{"compound": "corundum (Al₂O₃)", "system": "interstitial Co, charge +1, spin 1, about S6 symmetry, nucleus: Al with 6 O at 1.84 to 1.97 Å, 3.68 Å from the atom with the most spin, mean of 6 alike", "method": "HSE", "remark": "the isotropic part lacks core polarization", "²⁷Al principal hyperfine constant Aii (smallest in magnitude) [MHz]": 1.44, "²⁷Al principal hyperfine constant Aii (middle in magnitude) [MHz]": 1.61, "largest-magnitude principal component of A(²⁷Al) [MHz]": 2.99}
{"compound": "wurtzite AlN", "space_group": "P63mc", "system": "Tc on Al's site, charge +1, spin 1/2, about Cs symmetry, nucleus: Al with 4 N at 1.87 to 1.92 Å, 2.97 Å from the atom with the most spin, mean of 2 alike", "method": "HSE", "remark": "the isotropic part lacks core polarization", "²⁷Al principal hyperfine constant Aii (smallest in magnitude) [MHz]": 5.54, "²⁷Al principal hyperfine constant Aii (middle in magnitude) [MHz]": 6.00, "largest-magnitude principal component of A(²⁷Al) [MHz]": 8.42}